Within PBEsol, orthorhombic SnAl<sub>4</sub>La<sub>2</sub>Si<sub>3</sub> (Amm2) is found to have a mean distance from Sn to its 5 nearest neighbours of 2.741 Å.
Within r2SCAN, Pd7Sn7Pb (Pm) is found to have a mean distance from Sn to its 5 nearest neighbours of 2.772 Å.